DFT results

GGA-PBEsol run on tetragonal Ge7Pd5 [I4mm] finished: formation energy per atom = -0.32 eV/atom
SG4 run on tetragonal CuInSc2 [P4/mmm] finished: formation energy per atom = -0.38 eV/atom
HSE run on rhombohedral In2Pd3S2 [R-3m] (remark: doubtful: it includes the strain energy of another functional's geometry) finished: formation energy per atom = -0.60 eV/atom
HSE run on cubic Ba2GaO6Ta [Fm-3m] (remark: doubtful: it includes the strain energy of another functional's geometry) finished: formation energy per atom = -2.87 eV/atom
GGA-PBEsol run on tetragonal CrWZr4 [P4/mmm] finished: formation energy per atom = 0.16 eV/atom
r²SCAN run on monoclinic Hf2N4TiZr [P2/m] finished: formation energy per atom = -1.89 eV/atom
HSE run on trigonal GeSiSn [P3m1] finished: formation energy per atom = 0.10 eV/atom
vdW-DF2 run on VMoSe3Te [P3m1] finished: formation energy per atom = -0.48 eV/atom
HSE run on hexagonal AlB4Re [P6/mmm] finished: formation energy per atom = 0.07 eV/atom
AM05 run on tetragonal Ba2Br3I [P-4m2] (remark: doubtful: it includes the strain energy of another functional's geometry) finished: formation energy per atom = -2.18 eV/atom
HSE run on rhombohedral As3Ga5PSb [R3m] finished: formation energy per atom = -0.39 eV/atom
GGA-PBEsol run on trigonal Cd5HgSe2Te4 [P3m1] finished: formation energy per atom = -0.39 eV/atom